Crystal & Theory & Shortest bond from adsorbate C to surface Ru [Å] & Longest C-C bond length within the adsorbate [Å] \\
\hline
CH2C(C)C(C)CHCHC adsorbed on Ru(0001) & rev-vdW-DF2 & 1.99 & 1.49 \\